According to BEEF-vdW, a neutral Si vacancy (site 2 of 2) in SrLaRu2Si2 in P4mm (24-atom cell, from the pure elements) has a defect formation energy of 3.28 eV.

According to optB86b-vdW, a Rh$_{\mathrm{Sn}}$ center (site 2 of 2) in tin disulfide in R$\bar{3}$m (substituted fraction x = 1/12) has a net spin moment of the cell of 1 μB and a largest spin moment on one atom of 0.156 μB.

At the optB88-vdW level, the (1 1 0) surface of OsAl in Pm$\bar{3}$m (12.7 Å thick film) shows a theoretical band gap of 0.00 eV. Experimentally, bulk OsAl (Pm-3m) has a band gap of 0 eV (a metal, no gap).

At the r2SCAN level, the (1 0 1) surface of Ir$_{5}$InAl$_{4}$ in P4/mmm (8.8 Å thick film) shows a mean distance to the nearest neighbour of 2.501 Å, a distance between the film's outermost nuclei of 8.266 Å and a shortest distance between two atoms of 2.436 Å.

At the HSE12s level, CdHg2SeTe2 in Cmc21 shows a theoretical band gap of 0.54 eV.

According to PBEsol, a (10$\bar{1}$1) thin film of Fe$_{3}$SnGe (roughly 8 angstroms thick, using the ordered phase's crystallographic axes, outermost iron atoms replaced by cobalt) has a work function of 4.63 eV.

According to PBEsol, Ca3Pd2Ga3Ge in P-62m has a volume of 20.0 Å³/atom.

At the HSE06 level, a Ga$_{\mathrm{i}}^{0}$ center in ScRhGaAl$_{4}$ in P4/mmm (28-atom supercell, referenced to the pure elements) (remark: doubtful: it includes the strain energy of another functional's geometry) shows a defect formation energy of 2.11 eV.

According to r2SCAN, the (0 1 0) surface of Ca$_{2}$VO$_{4}$ in Pbam (9.2 Å thick film) has a net moment of 0.14 μB/atom.

According to MACE-MPA-0 (machine-learned potential), Yb$_{2}$Ni$_{4}$As$_{3}$P in Amm2 has an energy of formation of -0.82 eV/atom.

At the r2SCAN level, DyY$_{2}$PdIn$_{5}$ in Amm2 (remark: doubtful: the cells may be in different spin or electronic states, so their differences needn't come from the stated change) shows an energy of formation of -0.72 eV/atom.

According to r2SCAN, Nb$_{4}$WGe$_{3}$ in I4/mcm has an energy of formation of -0.45 eV/atom.

At the MACE-MPA-0 (machine-learned potential) level, Zr$_{6}$PtPd in I4/mmm shows a shear modulus (Hill average) of 43.22 GPa, a Young's modulus (Hill average) of 116.6 GPa, an elastic constant C11 of 182.6 GPa, an elastic constant C12 of 102.0 GPa, an elastic constant C13 of 114.2 GPa and an elastic constant C33 of 139.4 GPa.

At the GAM level, a Bi$_{\mathrm{V}}$ center (site 2 of 2) in Zr$_{3}$V$_{3}$C in Fd$\bar{3}$m (substituted fraction x = 1/12) shows a density of states within about 0.4 eV of the Fermi level of 1.349 states/eV per atom.

According to PBEsol, Hf3TiCr2Ir2 in I4mm has an energy of formation of -0.44 eV/atom.

According to HSE12s, the (11-20) surface of CaCu2Al in R3m (8.3 Å film) has a work function of 3.69 eV.

According to MACE-MPA-0 (machine-learned potential), Ti2Co3IrPt2 in C2/m has an energy of formation of -0.54 eV/atom.

At the r2SCAN level, Ge$_{4}$P$_{7}$N in R3 shows a volume of 16.6 Å³/atom.

At the r2SCAN+rVV10 level, a Ge$_{\mathrm{Co}}$ center in a sheet of CoAlCl$_{6}$ (substituted fraction x = 1/4) shows a work function of 7.09 eV.

At the PBEsol level, a Vac$_{\mathrm{Ti}}^{0}$ center (site 3 of 3) in NaTi$_{5}$Se$_{8}$ in C2/m (28-atom supercell, referenced to the pure elements) shows a defect formation energy of 2.60 eV.

At the PBEsol level, Y$_{4}$Ag in I4/mmm shows a lowest optical phonon at the zone centre (negative if imaginary) of 70.19 cm⁻¹.

At the HSE06 level, Sr substituting for Ba (site 1 of 2) in Ba4La3YTe8 in R-3m (1 in 8) shows a substitution energy of 0.44 eV.

According to SOGGA, BaSb$_{2}$ in I4$_{1}$/amd has a density of states within about 0.4 eV of the Fermi level of 0.506 states/eV per atom.

At the SevenNet-l3i5 (machine-learned potential) level, a Vac$_{\mathrm{Y}}^{0}$ center in LaYOs$_{4}$ in F$\bar{4}$3m (48-atom supercell, referenced to the pure elements) shows a defect formation energy of 1.89 eV.

According to HSE06, a Ni$_{\mathrm{Co}}^{0}$ center in CoNi$_{2}$Cu$_{5}$ in Pm (supercell size: 32 atoms) has a density of states within about 0.4 eV of the Fermi level of 0.250 states/eV per atom, a spin polarisation near the Fermi level of -14.78 %, a net spin moment of the cell of 13.32 μB and a largest spin moment on one atom of 2.215 μB.

At the HSE06 level, Rb$_{2}$AgCoCl$_{6}$ in Fm$\bar{3}$m shows a theoretical widest gap near the Fermi level of 2.174 eV and a theoretical gap between filled and empty levels of 2.174 eV.

According to MACE-MPA-0 (machine-learned potential), the (10$\bar{1}$1) surface of Ca$_{4}$Pt$_{3}$ in R$\bar{3}$m (8.3 Å thick film) has a surface energy of 0.71 J/m2.

According to PBEsol, Mn$_{2}$Cu$_{2}$N in P4/mmm has a density of states within about 0.4 eV of the Fermi level of 0.669 states/eV per atom, a spin polarisation near the Fermi level of -19.97 %, a largest spin moment on one atom of 3.072 μB and an energy of mixing from Cu4N and Mn4N in the Pm-3m structure of 236.4 meV/atom.

At the PBEsol level, Sc$_{3}$CoGa$_{3}$Sn$_{2}$ in P$\bar{6}$2m shows an energy of formation of -0.60 eV/atom.

According to r2SCAN, Sr$_{2}$CuSi in R3m has an energy of formation of -0.35 eV/atom.

According to LDA, Ru$_{2}$O$_{5}$ in C2/m (remark: doubtful: it includes the strain energy of another functional's geometry) has an energy of formation of -1.16 eV/atom.

According to r2SCAN, a Cd$_{\mathrm{Al}}$ center (next to 6 Al and 6 W) in Ti$_{2}$W$_{2}$AlC$_{3}$ in P$\bar{6}$m2 (25% Cd doping) has a lattice constant a of 3.058 Å, a lattice constant c of 23.86 Å, a mean distance from the doped site to its 12 nearest neighbours of 3.050 Å and a change in volume per atom of 1.344 %.